Hg-doped GaAs (F-43m, 6.9×10²⁰ cm⁻³, 3.12% of Ga sites substituted), neutral dopants in a periodic supercell, undoped r2SCAN lattice parameters by r2SCAN (remark: not checked against measurements) → change in the Fermi level's distance below the VBM on including SOC (rigid bands of the undoped host holding as many holes) 0.097 eV
α-Ga2O3 (R-3c) with Sn on 6.25% of the Ga sites (2.6×10²¹ cm⁻³), periodic array of neutral dopants, at the undoped r2SCAN lattice by r2SCAN (remark: not checked against measurements) → spin-orbit-induced change in the band-filling energy E_F − E_c of the undoped host at equivalent rigid-band electron doping 0.000 eV
Si3Ge (P-4m2) with a substitutional Tl concentration of 3.8×10²⁰/cm³ (1.04% of Si lattice sites), ordered alloy, periodic neutral dopants, site beside 2 Si and 2 Ge, undoped r2SCAN lattice, site symmetry mm2 by r2SCAN (remark: not checked against measurements; another form is close in energy, and other methods may prefer it) → change in the Fermi level's distance below the VBM on including SOC (rigid bands of the undoped host holding as many holes) 0.036 eV